{"compound": "amorphous indium zinc oxide with an atomic In:Zn ratio of 1:3", "system": "Zn atom (bonded to 4 O; 3.41 Å from the defect) at an O vacancy holding two H (charge +2; as one H on metal and a hydroxyl; the missing O was bonded to 1 In and 3 Zn; nearest metals Zn at 1.9 Å, Zn at 1.9 Å, In at 2.4 Å, Zn at 2.5 Å and Zn at 3.0 Å)", "method": "HSE06 on r²SCAN geometries", "remark": "such values missed their lab check; a learned potential made the glass", "C_Q(⁶⁷Zn) [MHz]": -12.1}